r2SCAN ΔSCF gives an O atom (neighbours Ga at 1.85 Å (which has 4 O), Ga at 1.90 Å (4 O), Zn at 2.19 Å (5 O), Ga at 2.26 Å (5 O); 3.11 Å from the defect) at an O vacancy holding one H (charge -1; as H on metal; the missing O was bonded to 1 Ga and 3 Zn; nearest metals Ga at 1.6 Å, Zn at 1.6 Å, Ga at 2.0 Å, Ga at 3.2 Å and Ga at 3.3 Å) in amorphous 1:3:2 indium-gallium-zinc oxide (remark: not checked against measurements; a learned potential made the glass; it may ionize in a larger cell; metals trap two of the electrons, and in HSE06 such forms are almost never as stable as charge +1; without the cell's charged background, about 0.2 eV higher per unit of positive charge) a core-level O 1s binding-energy shift (relative to its element's mean in the defect-free film) of -0.03 eV. HSE06 ΔSCF on r2SCAN geometries predicts that an O atom (neighbours Ga at 1.87 Å (which has 4 O), Zn at 2.02 Å (3 O), In at 2.06 Å (4 O); 2.64 Å from the defect) at an O vacancy holding one H (charge +1; as H on metal; the missing O was bonded to 2 Ga and 1 Zn; nearest metals Ga at 1.7 Å, Zn at 1.8 Å, Ga at 2.8 Å, Zn at 3.4 Å and Ga at 3.7 Å) in low-density amorphous structure of InGaZnO4 at 5.24 grams per cubic centimetre (remark: not checked against measurements; a learned potential made the glass; the structure isn't a minimum in HSE06; includes a lasting rearrangement of the glass; without the cell's charged background, about 0.2 eV higher per unit of positive charge) has a core-level O 1s binding-energy shift (relative to its element's mean in the defect-free film) of 1.09 eV. r2SCAN ΔSCF gives the O atom (of those within 4 Å) whose 1s level changes most at interstitial H (charge -1) in amorphous In-Ga mixed oxide with a molar In-to-Ga ratio of 1:2 (remark: not checked against measurements; a learned potential made the glass; without the cell's charged background, about 0.2 eV higher per unit of positive charge; some sites include a lasting rearrangement of the glass; most sites probably have a lower form) a core-level O 1s binding-energy shift (relative to its element's mean in the defect-free film, mean over 8 sites) of -0.43 eV, a core-level O 1s binding-energy shift (relative to its element's mean in the defect-free film, lowest of 8 sites) of -1.30 eV and a core-level O 1s binding-energy shift (relative to its element's mean in the defect-free film, highest of 8 sites) of 0.50 eV. r2SCAN ΔSCF on r2SCAN+rVV10 geometries gives an O atom (in C7H6O; bonded to C, and to Si of the surface) of reacted benzaldehyde (turned into C8H9O (with CH3 from the slab, on Si)) on α-cristobalite SiO2(101) with 2.4 OSiMe3 and 2.4 OH per nm² (coverage 0.61 per nm²) (remark: not checked against measurements; one of several forms of this termination; other products may be lower) a core-level O 1s binding-energy shift (relative to O bonded to C in gaseous benzaldehyde) of -0.85 eV, an initial-state part of the O 1s shift (relative to O bonded to C in gaseous benzaldehyde) of -0.35 eV and a final-state (screening) part of the O 1s shift (relative to O bonded to C in gaseous benzaldehyde) of -0.50 eV. PBEsol ΔSCF on HSE06 geometries predicts that an O atom (bonded to 3 Al at 1.78 to 1.82 Å; 2.9 Å from the defect's centre; 1.5 Å into the amorphous Al2O3 from the interface) at an O vacancy with added N (charge 0; spin moment 1 μB; 0.6 Å into the amorphous InGaZnO4 from the interface) in a stack of amorphous Al2O3 on amorphous InGaZnO4 (remark: atoms' shifts narrowly missed their lab check; one small model of the interface; the mean of any spin-split line; the band offset between the layers probably has the wrong sign) has a core-level O 1s binding-energy shift (relative to the mean line inside the amorphous InGaZnO4 without the defect) of 1.11 eV. HSE06 ΔSCF on r2SCAN geometries gives an O atom (neighbours Ga at 1.81 Å (which has 4 O), In at 2.18 Å (7 O), In at 2.21 Å (6 O), In at 2.63 Å (5 O); 2.59 Å from the defect) at interstitial H (charge -1; as H on metal; nearest metals In at 1.9 Å, In at 2.0 Å, Ga at 2.8 Å, Ga at 3.0 Å and In at 3.1 Å) in amorphous In-Ga-Zn oxide (In:Ga:Zn = 10:1:1) (remark: not checked against measurements; a learned potential made the glass; usually not the lowest form at this charge; without the cell's charged background, about 0.2 eV higher per unit of positive charge) a core-level O 1s binding-energy shift (relative to its element's mean in the defect-free film) of 0.10 eV. r2SCAN ΔSCF on HSE06 geometries gives an O atom (bonded to 1 Al at 1.80 Å and 2 Hf at 2.01 to 2.27 Å; 4.9 Å from the defect's centre; 1.6 Å into the amorphous HfO2 from the interface) at an O vacancy (charge 0; 1.0 Å into the amorphous Al2O3 from the interface) in a stack of non-crystalline HfO2 layer over a non-crystalline Al2O3 underlayer (remark: atoms' shifts narrowly missed their lab check; one small model of the interface) a core-level O 1s binding-energy shift (relative to the same atom without the defect) of -0.07 eV. r2SCAN ΔSCF predicts that an O atom (neighbours Zn at 1.99 Å (which has 4 O), In at 2.09 Å (5 O), In at 2.18 Å (6 O)) in amorphous In-Zn mixed oxide with a molar In-to-Zn ratio of 1:2 (quenched, defect-free, sample ID 1) (remark: not checked against measurements; a learned potential made the glass) has a core-level O 1s binding-energy shift (relative to its element's mean in the defect-free film) of -0.40 eV. HSE06 ΔSCF gives an O atom (bonded to 2 Si at 1.64 to 1.67 Å with an angle of 119°; 0.3 Å from the defect's centre; 1.3 Å into the amorphous Si4O5N2 from the interface) at an N vacancy (charge +1; 1.0 Å into the amorphous Si4O5N2 from the interface) in a stack of (001)Si/Si4O5N2 structure (remark: atoms' shifts narrowly missed their lab check; one small model of the interface; atoms move off their sites) a core-level O 1s binding-energy shift (relative to the same atom without the defect) of 1.39 eV. HSE06 ΔSCF on r2SCAN geometries predicts that oxygen in an interstitial position in 4H-silicon carbide (4H polytype, charge -2, atom: O with 4 Si at 1.77 to 1.79 Å and 2 C at 2.31 Å, part of the defect) (remark: such values missed their lab check) has a core-level O 1s binding-energy shift (relative to O on C's site at charge +2) of -4.64 eV. r2SCAN ΔSCF predicts that an O atom (of a hydroxyl; neighbours Zn at 1.94 Å (which has 4 O), Zn at 2.08 Å (4 O), Zn at 2.12 Å (4 O); H at 0.967 Å; 0.97 Å from the defect) at interstitial H (charge +1; as a hydroxyl; nearest metals Zn at 2.4 Å, Zn at 2.6 Å, Zn at 2.6 Å, Zn at 2.6 Å and Zn at 2.7 Å) in amorphous Ga-Zn mixed oxide with a molar Ga-to-Zn ratio of 1:5 (remark: a learned potential made the glass; without the cell's charged background, about 0.2 eV higher per unit of positive charge) has a core-level O 1s binding-energy shift (relative to its element's mean in the defect-free film) of 1.86 eV. PBEsol ΔSCF on r2SCAN+rVV10 geometries gives an O atom (in MoO2; bonded to Mo, and to 3 Mo of the surface) of the adsorbed product of the step MoO2Cl* → MoO2* + Cl* (earlier: MoO2Cl2 dissociates at its bond to Cl) on adsorbate-free Mo(110) (at a coverage of 0.89/nm²) (remark: not checked against measurements; the product may have lower forms) a core-level O 1s binding-energy shift (relative to O bonded to Mo in gaseous MoO2Cl2, after adding the adsorbate-free surface's work function) of -2.58 eV. HSE06 ΔSCF gives an O atom (bonded to 3 Zr at 2.08 to 2.31 Å; 5.2 Å from the defect's centre; 4.5 Å into the amorphous ZrO2 from the interface) at an O vacancy (charge +1; spin moment 1 μB; 1.7 Å into the amorphous ZrO2 from the interface) in a stack of non-crystalline ZrO2 layer over a non-crystalline Al2O3 underlayer (remark: atoms' shifts narrowly missed their lab check; one small model of the interface; the mean of any spin-split line; includes a wider rearrangement of the stack; the carrier is trapped on other atoms nearby) a core-level O 1s binding-energy shift (relative to the same atom without the defect) of 0.63 eV. PBEsol ΔSCF on r2SCAN geometries gives the aluminum-silicon pair (Al_Hf–Si_Hf) in m-hafnium dioxide (charge -1, atom: O with 1 Si at 1.66 Å, 1 Al at 1.99 Å and 1 Hf at 2.15 Å, 1.7 Å from the defect) (remark: such values missed their lab check) a core-level O 1s binding-energy shift (relative to the same site in the perfect crystal) of 0.62 eV and a core-level O 1s binding-energy shift (relative to the mean over O's sites in the perfect crystal) of 0.38 eV. LAK ΔSCF on r2SCAN geometries gives an O atom (neighbours In at 2.08 Å (which has 4 O), In at 2.09 Å (5 O), In at 2.21 Å (6 O); 2.28 Å from the defect) at an O vacancy (charge +2; the missing O was bonded to 4 In; nearest metals In at 2.3 Å, In at 2.3 Å, In at 2.6 Å, In at 2.6 Å and In at 3.3 Å) in amorphous 4:2:3 indium-gallium-zinc oxide (remark: not checked against measurements; a learned potential made the glass; without the cell's charged background, about 0.2 eV higher per unit of positive charge) a core-level O 1s binding-energy shift (relative to its element's mean in the defect-free film) of 0.07 eV. HSE06 ΔSCF on r2SCAN geometries predicts that the oxygen-oxygen pair (O_S–O_S) in molybdenite (molybdenum(IV) sulfide) (P63/mmc) (2H polytype, at the measured lattice, charge 0, atom: O with 3 Mo at 2.06 Å and 1 O at 2.35 Å, part of the defect) (remark: such values missed their lab check) has a core-level O 1s binding-energy shift (relative to O on S's site at charge 0) of -0.01 eV. HSE06 ΔSCF on r2SCAN geometries gives a vacancy of Sr next to interstitial H in tetragonal SrTiO3 (I4/mcm) (charge -1, atom: O with 1 H at 0.97 Å, 2 Ti at 2.11 Å and 2 Sr at 2.78 to 2.80 Å, 1.0 Å from the defect) (remark: such values missed their lab check) a core-level O 1s binding-energy shift (relative to the same site in the perfect crystal) of 2.10 eV and a core-level O 1s binding-energy shift (relative to the mean over O's sites in the perfect crystal) of 2.09 eV. PBEsol ΔSCF on r2SCAN geometries predicts that the vacancy-hydrogen pair (Vac_Ga–H_i) in β-gallia (C2/m) (charge -2, on the Ga site with 4 O at 1.84 to 1.87 Å, the Ga site with 4 O at 1.84 to 1.87 Å and the Ga site with 4 O at 1.84 to 1.87 Å, atom: O with 1 H at 0.97 Å and 2 Ga at 1.94 Å, 1.0 Å from the defect) (remark: such values missed their lab check) has a core-level O 1s binding-energy shift (relative to the same site in the perfect crystal) of 0.50 eV and a core-level O 1s binding-energy shift (relative to the mean over O's sites in the perfect crystal) of 0.28 eV. HSE06 ΔSCF on r2SCAN geometries gives an O atom (neighbours Zn at 1.84 Å (which has 4 O), Zn at 1.96 Å (4 O), Zn at 2.00 Å (5 O), In at 2.54 Å (5 O)) in amorphous In-Zn mixed oxide with a molar In-to-Zn ratio of 1:5 (quenched, defect-free, sample ID 2) (remark: not checked against measurements; a learned potential made the glass) a core-level O 1s binding-energy shift (relative to its element's mean in the defect-free film) of -0.29 eV. r2SCAN ΔSCF gives an O atom (neighbours Zn at 2.06 Å (which has 4 O), In at 2.11 Å (5 O), In at 2.13 Å (5 O), In at 2.15 Å (6 O); 2.65 Å from the defect) at an O vacancy holding one H (charge +1; as H on metal; the missing O was bonded to 3 In and 1 Zn; nearest metals Zn at 2.0 Å, In at 2.2 Å, In at 2.2 Å, In at 2.7 Å and Zn at 3.3 Å) in amorphous In-Zn mixed oxide with a molar In-to-Zn ratio of 1:1 (remark: not checked against measurements; a learned potential made the glass; without the cell's charged background, about 0.2 eV higher per unit of positive charge) a core-level O 1s binding-energy shift (relative to its element's mean in the defect-free film) of 0.29 eV. LAK ΔSCF on r2SCAN geometries predicts that an O atom (of a hydroxyl; neighbours Zn at 1.94 Å (which has 4 O), Zn at 2.03 Å (3 O), Zn at 2.10 Å (4 O); H at 0.984 Å; 0.98 Å from the defect) at interstitial H (charge -1; as a hydroxyl; nearest metals Zn at 2.6 Å, Zn at 2.6 Å, Zn at 2.6 Å, Zn at 2.7 Å and Zn at 2.7 Å) in amorphous Ga-Zn oxide (Ga:Zn = 2:1) (remark: a learned potential made the glass; metals trap two of the electrons, and in HSE06 such forms are almost never as stable as charge +1; includes a lasting rearrangement of the glass; without the cell's charged background, about 0.2 eV higher per unit of positive charge) has a core-level O 1s binding-energy shift (relative to its element's mean in the defect-free film) of 0.61 eV. r2SCAN ΔSCF on r2SCAN+rVV10 geometries gives an O atom (bonded to 2 Si of the surface) of reacted MeSO3H (split into CH4O2S (with no bond to the surface) and O (on Si)) on Si(100)-(2×1) with every dimer capped by one OH and one H, the OH groups aligned on one side of the row (at a coverage of 0.85/nm²) (remark: not checked against measurements; other products may be lower) a core-level O 1s binding-energy shift (relative to O bonded to S in gaseous MeSO3H) of -2.70 eV, an initial-state part of the O 1s shift (relative to O bonded to S in gaseous MeSO3H) of -0.04 eV and a final-state (screening) part of the O 1s shift (relative to O bonded to S in gaseous MeSO3H) of -2.66 eV. PBEsol ΔSCF on HSE06 geometries gives an O atom (bonded to 1 H at 0.99 Å, 1 Ga at 1.89 Å, 1 In at 2.15 Å and 1 Zn at 2.27 Å; bonded to the added H; 1.4 Å into the amorphous InGaZnO4 from the interface) at an O vacancy with added 2 H (charge +2; 1.0 Å into the amorphous SiO2 from the interface) in a stack of non-crystalline SiO2 layer over a non-crystalline InGaZnO4 underlayer (remark: atoms' shifts narrowly missed their lab check; one small model of the interface; includes a wider rearrangement of the stack) a core-level O 1s binding-energy shift (relative to the same atom without the defect) of 1.89 eV, an initial-state part of the O 1s shift (relative to the same atom without the defect) of 1.21 eV and a final-state (screening) part of the O 1s shift (relative to the same atom without the defect) of 0.68 eV. r2SCAN ΔSCF predicts that an O atom (neighbours Ga at 1.82 Å (which has 4 O), In at 2.10 Å (3 O), In at 2.13 Å (5 O); 2.24 Å from the defect) at an O vacancy holding one H (charge -1; as H on metal; the missing O was bonded to 2 In and 1 Ga; nearest metals Ga at 1.7 Å, In at 2.3 Å, In at 2.4 Å, Ga at 3.1 Å and In at 3.2 Å) in amorphous In-Ga mixed oxide with a molar In-to-Ga ratio of 1:1 (remark: not checked against measurements; a learned potential made the glass; metals trap two of the electrons, and in HSE06 such forms are almost never as stable as charge +1; without the cell's charged background, about 0.2 eV higher per unit of positive charge) has a core-level O 1s binding-energy shift (relative to its element's mean in the defect-free film) of -0.61 eV. LAK ΔSCF on r2SCAN geometries predicts that an O atom (bonded to 1 Ti at 1.95 Å and 2 Hf at 2.13 to 2.17 Å; 1.6 Å from the defect's centre; 1.9 Å into the monoclinic HfO2(010) from the electrode's outer plane) at an O vacancy (2.1 Å into the monoclinic HfO2(010) from the electrode's outer plane) in a stack of monoclinic HfO2(010) between TiN(001) electrodes with 7.5 more O per nm² (remark: atoms' shifts narrowly missed their lab check; one small model of the interface; includes a wider rearrangement of the stack; the shift's zero is unsure by a few tenths of an eV) has a core-level O 1s binding-energy shift (relative to the mean line 3 to 5.5 Å from the metal in the monoclinic HfO2(010) without the defect) of -0.05 eV. HSE06 ΔSCF on r2SCAN geometries predicts that an O atom (of a hydroxyl; neighbours Zn at 1.94 Å (which has 4 O), Ga at 2.14 Å (5 O), In at 2.25 Å (4 O); H at 1.001 Å; 1.0 Å from the defect) at interstitial H (charge -1; as a hydroxyl; nearest metals Zn at 2.4 Å, Ga at 2.5 Å, Ga at 2.6 Å, In at 2.8 Å and Ga at 2.8 Å) in amorphous 2:1:2 indium-gallium-zinc oxide (remark: a learned potential made the glass; the structure isn't a minimum in HSE06; it may ionize in a larger cell; metals trap two of the electrons, and in HSE06 such forms are almost never as stable as charge +1; includes a lasting rearrangement of the glass; without the cell's charged background, about 0.2 eV higher per unit of positive charge) has a core-level O 1s binding-energy shift (relative to its element's mean in the defect-free film) of 0.74 eV. HSE06 ΔSCF on r2SCAN geometries predicts that a silicon vacancy defect in zircon-type ZrSiO4 (charge -4, atom: O with 2 Zr at 1.90 to 2.01 Å, 1.8 Å from the defect) (remark: such values missed their lab check) has a core-level O 1s binding-energy shift (relative to the perfect crystal) of -3.37 eV. PBEsol ΔSCF on r2SCAN geometries predicts that the nitrogen-tin pair (N_O–Sn_Zn) in zinc(II) oxide (charge +1, atom: O with 1 Sn at 2.00 Å and 3 Zn at 2.03 to 2.08 Å, 2.0 Å from the defect) (remark: such values missed their lab check) has a core-level O 1s binding-energy shift (relative to the perfect crystal) of 1.06 eV. LAK ΔSCF on r2SCAN geometries gives an O atom (bonded to 1 Hf at 2.01 Å and 2 W at 2.02 to 2.09 Å; 2.6 Å from the defect's centre; 1.6 Å into the monoclinic HfO2(010) from the electrode's outer plane) at interstitial N (1.7 Å into the monoclinic HfO2(010) from the electrode's outer plane) in a stack of monoclinic HfO2(010) film with W(110) top and bottom electrodes and 5.6 × 10¹⁴ cm⁻² of extra oxygen (remark: atoms' shifts narrowly missed their lab check; one small model of the interface; atoms move off their sites; the shift's zero is unsure by a few tenths of an eV) a core-level O 1s binding-energy shift (relative to the mean line 3 to 5.5 Å from the metal in the monoclinic HfO2(010) without the defect) of -0.93 eV. PBEsol ΔSCF on r2SCAN geometries gives Ge on Ti's site in anatase TiO2 (I41/amd) (charge 0, atom: O with 1 Ge at 1.89 Å and 2 Ti at 1.92 to 2.03 Å, 1.9 Å from the defect) (remark: such values missed their lab check) a core-level O 1s binding-energy shift (relative to the perfect crystal) of 0.10 eV. r2SCAN ΔSCF gives a niobium-for-zirconium substitution in baddeleyite (zirconium oxide) (charge +1, atom: O with 1 Nb at 1.92 Å and 2 Zr at 2.16 to 2.24 Å, 1.9 Å from the defect) (remark: such values missed their lab check) a core-level O 1s binding-energy shift (relative to the same site in the perfect crystal) of 0.64 eV, a core-level O 1s binding-energy shift (relative to the mean over O's sites in the perfect crystal) of 0.42 eV, an initial-state part of the O 1s shift (relative to the same site in the perfect crystal) of 0.83 eV and a final-state (screening) part of the O 1s shift (relative to the same site in the perfect crystal) of -0.19 eV.